Na2Pd3O4 in Immm, at 600 K; r2SCAN; lattice thermal conductivity κ_L in the a direction 14 W m-1 K-1; b-axis lattice thermal conductivity 9.8 W m-1 K-1; lattice thermal conductivity along [001] 2.4 W m-1 K-1